First-principles data

formula & symmetry & case & theory & result \\
\hline
LiBiTi$_2$O$_6$ & P4mm & - & HSE06 & theoretical minimum direct band gap 4.538 eV \\
ordered MgSe$_{0.8}$Te$_{0.2}$ & R3m & - & r2SCANh+SOC & cell volume per atom 27.6 Å3/atom \\
TaTiW$_2$ & Fm$\bar{3}$m & - & HSE06 & E$_f$ 0.05 eV/atom \\
Mg$_2$InSc$_3$Cu$_6$ & Immm & - & HSE06 & cell volume per atom 16.5 Å3/atom \\
ordered Mg$_{0.5}$Cd$_{0.25}$Hg$_{0.25}$Se & I$\bar{4}$ & - & r²SCAN & electron band mass 0.16 m_0 \\
TaIrNiAl & R3m & - & PBEsol & density of states N(E) averaged over approximately E$_F$ ± 0.4 eV 0.693 states/eV per atom; frequency of the highest optical mode at Γ in the computed cell 321.1 1/cm \\
Cd$_2$Hg$_2$Zn$_3$Te$_7$ & R3m & - & LDA & theoretical minimum direct band gap 0.188 eV \\
Ga$_5$AlAs$_4$Sb$_2$ & Pmm2 & lattice fixed to that of Ga$_5$AlP$_4$Sb$_2$ & HSE06 & theoretical minimum direct band gap 1.093 eV \\